Simulation summary

## bare Cu(111) versus bare amorphous HfO2, initial uptake of HfCl4 after the inhibitor (dimethylamino)trimethylsilane (100 Pa; a full layer wherever it stays), precursor at 10 Pa
transition-state theory on rev-vdW-DF2//r2SCAN+rVV10 (no better than guessing on published processes) results
remark: this method missed its lab check on sticking probabilities; first steps on ideal surfaces, not a film's selectivity; one patch of a glass that a learned potential made; the limits are for a further step that takes 1 s or no time; this approach missed its lab check on selectivity; uptake on bare HfO2 may be too high
lower limit of log10 of the uptake rate on Cu(111) over that on bare HfO2 (150 °C): -8.8
lower limit of log10 of the uptake rate on Cu(111) over that on bare HfO2 (250 °C): -10.2
lower limit of log10 of the uptake rate on Cu(111) over that on bare HfO2 (350 °C): -11.1
upper limit of log10 of the uptake rate on Cu(111) over that on bare HfO2 (150 °C): 0.0
upper limit of log10 of the uptake rate on Cu(111) over that on bare HfO2 (250 °C): 0.0
upper limit of log10 of the uptake rate on Cu(111) over that on bare HfO2 (350 °C): -0.1